First-principles data

tetragonal O3SrTi [I4/mcm, tetragonal], chromium atom occupying a titanium lattice site (Cr_Ti), charge 0, spin 1, about C1 symmetry, nucleus: Cr with 6 O at 1.80 to 2.01 Å, part of the defect and with the most spin / r2SCAN on HSE06 geometries (remark: not checked against measurements; some of the distortion may be the host's own) / ⁵³Cr quadrupole coupling constant: 23.6 MHz
zinc-blende GaP, chromium atom occupying a gallium lattice site (Cr_Ga), charge -2, spin 5/2, about Td symmetry, nucleus: Cr with 4 P at 2.40 Å, part of the defect and with the most spin / PBEsol on HSE06 geometries (remark: not checked against measurements) / ⁵³Cr quadrupole coupling constant: 0.00 MHz
wurtzite AlN [P63mc], Cr on Al's site, charge -2, spin 5/2, about C3v symmetry, nucleus: Cr with 4 N at 2.13 to 2.15 Å, part of the defect and with the most spin / DD-PBE0 on HSE06 geometries (remark: not checked against measurements) / ⁵³Cr quadrupole coupling constant: 2.62 MHz